First-principles data

At the r2SCAN meta-GGA level, a neutral Y vacancy in Y5GaSe5 [C2/m] shows a net moment change per monovacancy (ΔM_vac) of 0.00 μB.
According to r2SCAN meta-GGA, the neutral point defect V_Ag in AgZn2AlTe4 [I-42m, tetragonal] has a net moment change per monovacancy (ΔM_vac) of 0.00 μB.
At the r2SCAN meta-GGA level, the neutral point defect V_Bi in RbSr2BiO5 [Pnma, orthorhombic] shows a net moment change per monovacancy (ΔM_vac) of 1 μB.
According to r2SCAN meta-GGA, a neutral O vacancy in BiTaO4 [P-1] has a net moment change per monovacancy (ΔM_vac) of 0.00 μB.
According to r2SCAN meta-GGA, the neutral point defect V_N in HfTi5N5 [Cm, monoclinic] has a net moment change per monovacancy (ΔM_vac) of 0.00 μB.
At the r2SCAN meta-GGA level, the neutral point defect V_N in La3Zr5N8 [R-3m, rhombohedral] shows a net moment change per monovacancy (ΔM_vac) of 0.00 μB.
At the r2SCAN meta-GGA level, the neutral point defect V_O in K3YSi2O7 [P6_3/mmc, hexagonal] shows a net moment change per monovacancy (ΔM_vac) of 0.00 μB.
At the r2SCAN+rVV10 level, the neutral point defect V_W in TlTaWO6 [Ima2, orthorhombic] shows a net moment change per monovacancy (ΔM_vac) of 0.00 μB.
At the r2SCAN meta-GGA level, the neutral point defect V_O in CuNbO3 [C2, monoclinic] shows a net moment change per monovacancy (ΔM_vac) of 0.00 μB.
According to r2SCAN meta-GGA, a neutral Ta vacancy in Sc2Ta3Ge4 [P21/c] has a net moment change per monovacancy (ΔM_vac) of 0.00 μB.
At the r2SCAN+rVV10 level, the neutral point defect V_Mg in Mg2CdTe3 [Cc, monoclinic] shows a net moment change per monovacancy (ΔM_vac) of 0.00 μB.
According to r2SCAN meta-GGA, the neutral point defect V_Sc in AuCu3-type ScIn3 [Pm-3m, cubic] has a net moment change per monovacancy (ΔM_vac) of 0.00 μB.
According to r2SCAN meta-GGA, a neutral O vacancy in calcium ferrite-type MgAl2O4 [Pnma] has a net moment change per monovacancy (ΔM_vac) of 0.00 μB.
At the r2SCAN meta-GGA level, a neutral Ga vacancy in CsGaP [Immm] shows a net moment change per monovacancy (ΔM_vac) of 0.00 μB.
According to r2SCAN+rVV10, the neutral point defect V_Te in Al4GeTe4 [I-4, tetragonal] has a net moment change per monovacancy (ΔM_vac) of 0.00 μB.
At the r2SCAN meta-GGA level, a neutral Sc vacancy in Sc4AgZn3 [R-3m] shows a net moment change per monovacancy (ΔM_vac) of 0.00 μB.
According to r2SCAN+rVV10, the neutral point defect V_Zn in olivine Li2ZnBr4 has a net moment change per monovacancy (ΔM_vac) of 0.00 μB.
According to r2SCAN meta-GGA, the neutral point defect V_N in ScZr5N4 [C2/m, monoclinic] has a net moment change per monovacancy (ΔM_vac) of 0.00 μB.
At the r2SCAN+rVV10 level, the neutral point defect V_Ba in BaPd2Zn2 [Fddd, orthorhombic] shows a net moment change per monovacancy (ΔM_vac) of 0.00 μB.
At the r2SCAN meta-GGA level, the neutral point defect V_O in Sr6CdHf(BO3)6 [R-3, rhombohedral] shows a net moment change per monovacancy (ΔM_vac) of 0.00 μB.
According to r2SCAN meta-GGA, a neutral Cu vacancy in Cu2CdSnTe3S [Cm] has a net moment change per monovacancy (ΔM_vac) of 0.00 μB.
According to r2SCAN meta-GGA, the neutral point defect V_O in Sr2GaRuO6 [C2/m, monoclinic] has a net moment change per monovacancy (ΔM_vac) of 1.43 μB.
At the r2SCAN+U level, the neutral point defect V_O in huntite-type PrFe3(BO3)4 (remark: 4f moments left out) shows a net moment change per monovacancy (ΔM_vac) of 2 μB.
According to r2SCAN meta-GGA, the neutral point defect V_C in ordered Hf0.75Ti0.25C [Pm-3m, cubic] has a net moment change per monovacancy (ΔM_vac) of 0.00 μB.